a parallel bilayer of HfS2 on H-MoTe2 in AbA AbC stacking (sites lettered from the bottom, anions in capitals, strained to a common lattice) was studied in optB86b-vdW (remark: not checked against measurements; rough, as the gap is nearly or fully closed; sensitive to the choice of valence shells), where its ΔE relative to AbA BcA stacking equals 81.56 meV per unit cell and its interlayer distance between facing atomic planes equals 3.744 angstrom.
a parallel bilayer of CdI2-type ZnCl2 on H-MoTe2 midway between AbA BcA and AbA CaB stacking (sites lettered from the bottom, anions in capitals, strained to a common lattice) was studied in HSE06-D3(BJ) on r²SCAN+rVV10 geometries (remark: not checked against measurements; sensitive to the layer spacing, which this method didn't relax), where its ΔE relative to AbA BcA stacking equals 20.87 meV per unit cell.
a parallel bilayer of PtS2 on H-MoTe2 in AbA CaB stacking (sites lettered from the bottom, anions in capitals, strained to a common lattice) was studied in RPA@PBEsol on r²SCAN+rVV10 geometries (remark: not checked against measurements; sensitive to the layer spacing, which this method didn't relax), where its ΔE relative to AbA BcA stacking equals 16.55 meV per unit cell.
Within rev-vdW-DF2, a parallel bilayer of MgCl2 on H-MoTe2 in AbA CaB stacking (sites lettered from the bottom, anions in capitals, strained to a common lattice) (remark: not checked against measurements; sensitive to the choice of valence shells) is found to have a ΔE relative to AbA BcA stacking of 8.05 meV per unit cell and an interlayer distance between facing atomic planes of 3.460 angstrom.
Within DFT-LDA, a bilayer of PtSSe (S-Pt-Se from the bottom) on H-MoTe2 midway between AbA BcA and AbA CaB stacking (sites lettered from the bottom, anions in capitals, strained to a common lattice) (remark: not checked against measurements) is found to have a ΔE relative to AbA BcA stacking of 54.32 meV per unit cell, an interlayer distance between facing atomic planes of 3.052 angstrom and an electrostatic potential of the top vacuum region relative to the bottom one of 269.7 mV.